Compound & Case & Functional & Result \\
\hline
BF$_{2}$CH$_{3}$ + HF → BF$_{3}$ + CH$_{4}$ (gas-phase protonolysis) & - & ωB97X-D3(BJ) & d(B-C) for the reacting bond of reactant 1 1.56 Å; Mayer bond index for the B-C bond that reacts in the first reactant 1.19; first reactant's Hirshfeld charge on boron 0.34 e; length of the reacting H–F bond in the second reactant 0.93 Å; Mayer bond order in reactant 2 of the H–F bond involved in the reaction 0.97 \\
Pt(CH$_{2}$CHCH$_{2}$)$_{2}$ + BH$_{3}$ → PtH(CH$_{2}$CHCH$_{2}$) + BH$_{2}$CH$_{2}$CHCH$_{2}$ ligand-exchange transition state in the gas phase & 2-step reaction in the singlet state, step 1 & ωB97X-D3(BJ) & distance between the B and C atoms that become bonded in the reaction 2.15 Å; Mayer bond order (MBO) of the B–C bond created during the reaction 0.43 \\